We ran PBEsol on gamma′-Fe3NNi (at 6 GPa) (remark: doubtful) and found that its density of states at the Fermi level is 1.317 states/eV per atom.
When GaGe2ScTe5 (P3m1) is calculated with rVV10, the density of states at the Fermi level is 0.434 states/eV per atom.
We ran LAK on the lanthanum iron aluminum oxide La2FeAlO6 (P4/mmm) and found that its density of states at the Fermi level is 0.057 states/eV per atom, its electron spin polarization in an energy window around EF is -17.49 % and its largest single-site spin moment (m_max) is 3.988 μB.
We ran PBE+D3(BJ) on WNbS2Te2 (P3m1) and found that its density of states at the Fermi level is 0.808 states/eV per atom.
When LiVSe2 (R-3m) (at 6 GPa) is calculated with PBEsol, the density of states at the Fermi level is 1.296 states/eV per atom, the average vF is 0.976 10⁵ m/s, the electron spin polarization in an energy window around EF is 95.57 % and the largest single-site spin moment (m_max) is 1.784 μB.
We ran PBE on the hafnium silicide HfSi (Fm-3m) and found that its density of states at the Fermi level is 0.254 states/eV per atom.
We ran PBE on the nickel platinum silicide NiPtSi2 (P21) (at 12 GPa) and found that its density of states at the Fermi level is 0.180 states/eV per atom.
We ran LDA on ReS3SeSn (P3m1) and found that its density of states at the Fermi level is 0.605 states/eV per atom, its electron spin polarization in an energy window around EF is 27.99 % and its largest single-site spin moment (m_max) is 0.463 μB.
When the vanadium tungsten carbide VWC2 (P-6m2) is calculated with PBEsol, the density of states at the Fermi level is 0.530 states/eV per atom and the average vF is 4.735 10⁵ m/s.
When AlHPbSi (P3m1) is calculated with r²SCAN+rVV10, the density of states at the Fermi level is 0.095 states/eV per atom.
We ran PBEsol on NbMnCoGa intermetallic (F-43m) and found that its density of states at the Fermi level is 0.100 states/eV per atom, its arithmetic mean of the Voigt and Reuss shear moduli is 106.2 GPa, its aggregate Young's modulus Y (VRH) is 275.4 GPa, its C11 is 352.3 GPa, its C12 is 162.6 GPa and its C44 is 114.5 GPa.
When InAlSn4O2 (P-6m2) is calculated with vdW-DF2, the density of states at the Fermi level is 0.426 states/eV per atom.